Calculated properties

| crystal | space group | functional | remark | result |
|---|---|---|---|---|
| Na2 Pb1 Te4 U1 | P2/m, #10 | r2SCAN+rVV10 | - | energy above hull 9 meV/atom; cohesive energy 3.63 eV/atom; density 6.36 g/cm³; formation energy with spin-orbit coupling -0.931 eV/atom |
| Cs2CuMnCl6 | P4/nmm | r2SCAN+U+rVV10 shifted to the HSE06 gap | - | refractive index at 589 nm (across c) 2.92; refractive index at 589 nm (along c) 2.15 |
| La3 Pd3 Te4 | I4̄3d, #220 | r2SCAN+rVV10 | - | formation energy -1.40 eV per atom |
| Ba2Pd4InAs3 | P-4m2 | r2SCAN | - | reflectance (450 nm) 25 %; reflectance (550 nm) 52 %; reflectance (633 nm) 59 %; reflectance (650 nm) 59 % |
| Ba2 Ge1 Pd1 | R3m, #160 | r2SCAN+rVV10 | metallic, and in good metals electrons carry most of the heat | electronic thermal conductivity by Wiedemann Franz at 300 K (r2SCAN) 14 W/(m K); bulk over shear modulus 3.00; longitudinal sound speed 2.30 km/s; transverse sound speed 1.10 km/s; mean sound speed 1.24 km/s; Debye temperature 110 K; minimum lattice thermal conductivity 0.22 W/(m K) |
| Hg2AlSbCl4 | Pbcn | r2SCAN+rVV10 | - | mean Bader basin volume (Hg) 30.5 Å³; mean Bader basin volume (Al) 4.5 Å³; mean Bader basin volume (Sb) 30.1 Å³; mean Bader basin volume (Cl) 33.8 Å³ |
| Hg1 Li1 O4 P1 | P4̄2₁m, #113 | r2SCAN | - | electrons per atom (filled shells, Hg 5d) 9.8; band centre from the valence band top (filled shells, Hg 5d) -4.87 eV; electrons per atom (filled shells, P 3p) 1.1; band centre from the valence band top (filled shells, P 3p) -5.13 eV; electrons per atom (filled shells, O 2p) 5.1; band centre from the valence band top (filled shells, O 2p) -2.96 eV |
| C₁₁H₁₁Br₂N₂Sb | P2₁/m, #11 | HSE06 | - | calculated least direct gap 2.86 eV; calculated band gap with spin-orbit coupling 2.78 eV; calculated least direct gap with spin-orbit coupling 2.83 eV |
| In9 La2 Sr1 | P4/mmm, #123 | r2SCAN | - | resistivity times mean free path along worst axis 14.4 ×10⁻¹⁶ Ω m² |
| SnWF5 | C2/c | HSE06 | - | sizes of the largest moments within atomic spheres (W) 1.50 μB |
| Ba2 Cu1 F6 | I4/mmm, #139 | r2SCAN | - | electron mass (in the ab plane) 3.8 m_e |
| SrRu2BP | I4mm | r2SCAN | - | nearest neighbours (Ru–B) 2.12 Å; nearest neighbours (Ru–P) 2.28 Å; nearest neighbours (Sr–Ru) 3.28 Å |